DFT results

r²SCAN gives a neutral Cd vacancy (site 2 of 4) in MgCd2S3 in Cm (36-atom cell) a calculated max. energy gap near EF of 2.146 eV and a calculated electronic gap between occupied and empty levels of 0.000 eV.
LDA gives a Sb_S center (site 4 of 4) in CrCsP₂S₇ in C2, no. 5 (1 in every 28 substituted) (remark: doubtful) a total spin moment ms of the cell of 11 μ_B and a maximum site-projected spin moment of 3.148 μ_B.
WC gives AlGa₂CuSr in I-4m2, no. 119 (remark: doubtful: it includes the strain energy of another functional's geometry) a ΔEf of -0.36 eV per atom.
r²SCAN gives Ir₂VTe₆ in C2/m, no. 12 a lattice constant a of 20.06 Å, a b lattice parameter of 4.050 Å, a lattice parameter c of 5.551 Å, a theoretical density of 8.847 g cm⁻³, an average nearest-neighbor distance of 2.661 Å and a cell angle beta (conventional cell) of 91.17 deg.
r²SCAN predicts that PtPdV6SiGe3 in Pm has a calculated bandgap of 0.00 eV.
PBEsol gives the PtTl₂Cl₄Br₂ (101) surface in I4/mmm, no. 139 (22.8-Å-thick slab) a calculated minimum direct energy gap of 1.313 eV.
AM05 gives a neutral Vac_Li center in NbSc₂LiN₄ in Fmm2, no. 42 (32-atom supercell) (remark: doubtful) a total spin moment ms of the cell of 0.407 μ_B and a maximum site-projected spin moment of 0.079 μ_B.
PBEsol gives GaAlCuAgSe₄ in Pm, no. 6 a vt (polycrystal) of 2.003 km s⁻¹ and a Debye temperature from elastic wave velocities of 236.7 K.
r2SCAN+D3(BJ) predicts that a nanosheet of VMoTe₄ in Cm, no. 8 (thickness of 3 layers) (remark: doubtful) has a work function φ of 4.90 eV.
r²SCAN gives CoCdO₂ in P4/mmm, no. 123 a magnetization M of 0.75 Bohr magnetons per atom.
HISS+SOC gives the PtNa₂S₂ (010) surface in Immm, no. 71 (9.9-Å-thick slab) a calculated minimum direct energy gap of 1.907 eV.
SevenNet-l3i5 (machine-learned potential) predicts that a Ga_Co center (site 1 of 3) in Co₃FeB₄ in Pm, no. 6 (1 in every 12 substituted) has a ΔE_sub of 1.58 eV.
WC predicts that a Sr_K center in perovskite FeKF₃ (1 in every 8 substituted) (remark: doubtful: it includes the strain energy of another functional's geometry) has a ΔE_sub of -0.75 eV.
PET-OMat-S (machine-learned potential) gives an Al_Fe center (next to 8 Fe) in D03 GaFe₃ in Fm-3m, no. 225 (1 in every 24 substituted) a ΔE_sub of -0.28 eV.
LDA predicts that Hf substituting for Pb (6-fold site) in Pb3O4 in P42/mbc (1 in 12) (remark: doubtful: it includes the strain energy of another functional's geometry) has a ΔE_sub of -8.02 eV.
PET-OMAD-S (machine-learned potential) predicts that CaPtCuGa2 in I-4m2 has a cell volume per atom of 17.8 Å3/atom.
r2SCAN-L predicts that GeSbTe3 in R3m (remark: doubtful: it includes the strain energy of another functional's geometry) has a ΔEf of -0.05 eV per atom.
HSE06 predicts that the (110) surface of Fe2CoAl in F-43m (4.0 Å film) has a calculated bandgap of 0.00 eV.
LDA predicts that a neutral P_As center (next to 5 Al and 1 Ga) in Al₆GaP₃As₄ in P-1, no. 2 (28-atom supercell, referenced to the pure elements) (remark: doubtful: it includes the strain energy of another functional's geometry) has a formation energy E_f of -0.16 eV.
vdW-DF2 gives CaBi2S4 in R-3m a calculated minimum direct energy gap of 1.163 eV.
r²SCAN predicts that GaCuGe in F-43m, no. 216 has a ΔEf of 0.03 eV per atom.
PBEsol predicts that the Al₂CoTi (11-20) surface in R-3m, no. 166 (8.3-Å-thick slab) has a surface formation energy of 1.70 J/m^2.
MACE-MPA-0 (machine-learned potential) predicts that Cd₆S₂Se₃Te in P31m, no. 157 has a B0 of 42 GPa.
r2SCAN+SOC predicts that the Cu₄Ag₃ (11-20) surface in R-3m, no. 166 (5.5-Å-thick slab) (remark: doubtful: the k-mesh, or the interpolation on it, may be too coarse) has a N(E) within ~0.2 eV of EF of 0.321 states/eV per atom.